Crystal	Symmetry	Functional	Remark	Formation energy [eV per atom]
Ti2AgZn	P4/mmm	MACE-MPA-0 (machine-learned potential)	-	-0.05
Cd4Hg2S3Se3	P3m1, #156	PBEsol	doubtful: it includes the strain energy of another functional's geometry	-0.47
TaMoCo2	Pmmm, #47	PBE	doubtful: it includes the strain energy of another functional's geometry	-0.01
Fe2Ni3Zn	P4/mmm	AM05	doubtful: it includes the strain energy of another functional's geometry	-0.13